Simulation summary

Formula & Space group & Case & Method & Remark & Result \\
\hline
α-quartz SiO2 & - & C–S defect pair (C_O–S_O) & PBE0 & C_O–S_O(-1) has rearranged away from the named sites; C_O–S_O(-2) has rearranged away from the named sites & charge-state transition level (-/2-) referenced to the VBM 5.52 eV \\
Ba2HfO4 & I4/mmm & Ba self-interstitial & HSE06 hybrid DFT & further charges may be stable & charge-state transition level (2+/+) referenced to the VBM 4.46 eV; charge-state transition level (2+/+) under the CBM 0.39 eV; charge-state transition level (+/0) referenced to the VBM 4.58 eV; charge-state transition level (+/0) under the CBM 0.27 eV \\
Na2AuSb & Cmcm & H interstitial & r²SCAN+rVV10 with HSE06 band edges & further charges may be stable & charge-state transition level (+/-) referenced to the VBM 0.61 eV; charge-state transition level (+/-) under the CBM 0.06 eV \\
K2SrP4O12 & I-4 & substitutional Cl on the O site, Wyckoff site 8g, x = 0.11, y = 0.69, z = 0.04 & r²SCAN with HSE06 band edges & - & charge-state transition level (+/-) referenced to the VBM 4.39 eV; charge-state transition level (+/-) under the CBM 3.25 eV \\